DFT results

[r²SCAN] amorphous In-Zn mixed oxide with a molar In-to-Zn ratio of 5:1, O atom (bonded to 2 In and 2 Zn at 1.97 to 2.27 Å), defect-free, melt-quenched sample 3 (remark: such values missed their lab check; a learned potential made the glass): electric quadrupole coupling constant C_Q of the O-17 nucleus = -2.58 MHz, η (EFG) = 0.19
[LAK on r2SCAN geometries] amorphous In-Ga mixed oxide with a molar In-to-Ga ratio of 1:1, In atom (bonded to 5 O; 3.84 Å from the defect) (the higher in coupling of 2 such) at an O vacancy holding one H (charge +1; as H on metal; the missing O was bonded to 1 In and 2 Ga; nearest metals Ga at 1.6 Å, In at 2.1 Å, Ga at 2.1 Å, In at 3.5 Å and Ga at 3.7 Å) (remark: such values missed their lab check, which had only other elements; a learned potential made the glass): ¹¹⁵In NQCC (C_Q) = 200 MHz